Simulation summary

## clean Rh(111) surface, surface Rh atom (bonded to 9 Rh, and to Cl and Hf of the adsorbate; 0.1 Å above the adsorbate-free surface's top heavy atom; one of 2 alike) beside intact adsorbed HfCl4, θ = 1.01 nm⁻²
r2SCAN+rVV10 results
shortest Rh–Rh bond: 2.66 Å
longest Rh-Rh bond distance: 2.80 Å
rhodium–chlorine bond distance to the adsorbate: 2.43 Å
rhodium–hafnium bond distance to the adsorbate: 2.91 Å